dried a-SiO<sub>2</sub> with strained, exposed Si atoms and 1.4 free OH groups per nm², Si atom (in C4H12NSi; bonded to 2 H and N, and to O of the surface) of reacted SiH2(NEt2)2 (split into C4H12NSi (on O) and C4H10N (on Si)), coverage = 0.69/nm2
functional: r²SCAN ΔSCF on r²SCAN+rVV10 geometries
remark: not checked against measurements; one small patch, and a learned potential made the glass; the surface is metastable, as it has a lower form; other products may be lower
core-level Si 2p3/2 binding-energy shift (relative to Si bonded to 2 H and 2 N in gaseous SiH2(NEt2)2): 1.12 eV
initial-state part of the Si 2p3/2 shift (relative to Si bonded to 2 H and 2 N in gaseous SiH2(NEt2)2): 1.66 eV
final-state (screening) part of the Si 2p3/2 shift (relative to Si bonded to 2 H and 2 N in gaseous SiH2(NEt2)2): -0.54 eV